Y$_6$CrGe$_2$S$_{14}$ (P1, triclinic), (010) facet, terminated by S over S and Y, from the bulk band edges by r2SCAN meta-GGA -> electron affinity χ 3.76 eV
LiSrBi (Pnma), (101) surface, ending in Bi over 2 Sr by r2SCAN+rVV10 -> energy of the lowest unoccupied surface state below the CBM 0.27 eV, direction-averaged surface stress (tensile positive) 0.2 N/m
ordered Mg$_{0.25}$Cd$_{0.25}$Zn$_{0.5}$S (I$\bar{4}$2m, tetragonal), (102) facet, terminated by MgCdZn$_2$S$_4$ over MgCdZn$_2$S$_4$, from the bulk band edges by r2SCAN meta-GGA -> ionization potential (IP) 6.43 eV
Ga7AlAs8 (F-43m), interstitial As by r2SCAN with HSE06 band edges -> trap level E$_t$ − E$_v$ (+/0) 0.71 eV, trap depth E$_c$ − E$_t$ (+/0) 0.75 eV, trap level E$_t$ − E$_v$ (0/-) 0.91 eV, trap depth E$_c$ − E$_t$ (0/-) 0.55 eV
Ca$_2$InRhO$_6$ (P2$_1$/c, monoclinic), (010) facet, terminated by O over O and Ca by r2SCAN meta-GGA -> direction-averaged surface stress (tensile positive) -0.1 N/m
Er(NO$_3$)$_3$ (P2$_1$/c, monoclinic) by HSE06 hybrid DFT (remark: 4f levels left out) -> calculated monolayer band gap 5.37 eV
orthorhombic yttrium tungstate (Pbcn, orthorhombic), magnesium-for-yttrium substitution by r2SCAN with HSE06 band edges (remark: further charges may be stable) -> trap level E$_t$ − E$_v$ (0/-) 1.66 eV, trap depth E$_c$ − E$_t$ (0/-) 4.50 eV
Li$_2$In$_2$SiSe$_6$ (Cc, monoclinic), lithium vacancy, site 4a at 0 0.1 0, in the growth that favours it most by r2SCAN+rVV10 with HSE06 band edges (remark: further charges may be stable) -> defect formation energy of the 0 charge state for E$_F$ at the valence band edge 0.94 eV, defect formation energy of the -1 charge state for E$_F$ at the valence band edge 1.55 eV
BiInS$_2$ (C2/m, monoclinic), neutral sulfur vacancy, site 4i at 0.42 0 0.83, S-rich by r2SCAN+rVV10 (remark: Another defect let the crystal relax to a form that is 5 meV per atom lower, so the crystal may be unstable, though in a metal so small a gain may come from the sampling of k-points) -> formation energy before relaxation 3.05 eV
Ca$_2$MnVO$_6$ (P2$_1$/m, monoclinic), (12$\bar{1}$) facet, terminated by 2 O over O by r2SCAN+U -> surface relaxation Δz of the outer O atoms (relative to the slab center, outward positive) -0.24 Å
rhombohedral LAO (R$\bar{3}$c, rhombohedral), aluminum vacancy neighboring a nitrogen-for-oxygen substitution by HSE06 hybrid DFT (remark: the host may rearrange around v_Al(-1)) -> E$_{bind}$ (energy released on pairing) for (N$_{\mathrm{O}}$-V$_{\mathrm{Al}}$)$^{2+}$ from N$_{\mathrm{O}}^{3+}$ + V$_{\mathrm{Al}}^{-}$ 5.86 eV
antiperovskite Yb$_3$SnO, (111) facet, terminated by half a layer of O over Yb$_3$Sn by r2SCAN meta-GGA -> surface energy 1.15 J/m^2